DFT results

crystal  space group  system  theory  remark  result
w-aluminum nitride (10-10) surface  -  13.5 Å thick film  TPSS  doubtful: it includes the strain energy of another functional's geometry  surface energy 2.22 J/m²
Cd3SeTe2  Imm2  -  LAK  -  theoretical smallest direct gap 1.205 eV
PbBr2 (lead bromide)  Cmce  two-dimensional structure, 3 layers thick  r2SCAN+rVV10  -  electron affinity 4.17 eV
2H-MoTe2  P63/mmc  neutral Mo-on-Te antisite, under +1% of biaxial strain in the (0001) plane, 24-atom cell, Mo-rich  LDA  doubtful: it includes the strain energy of another functional's geometry  defect formation energy 4.10 eV
Li2AgSn  Fm-3m  (110) surface, 4.5 Å film  LDA  -  mean distance to the nearest neighbour 2.761 Å; distance between the film's outermost nuclei 3.054 Å
LiNaO6Ta2  R3  point defect Na_Li^0, 40-atom host supercell, chemical potentials taken from the elemental phases  SevenNet-l3i5 (machine-learned potential)  -  defect formation energy 0.33 eV
ordered Sc0.8In0.2N  R-3m  -  HSE06  -  theoretical widest gap near the Fermi level 1.480 eV; theoretical gap between filled and empty levels 1.480 eV
ordered SnS0.5Se1.5  C2/m  -  PBE+D3(BJ)  -  hole mass (harmonic mean over directions) 0.606 m_e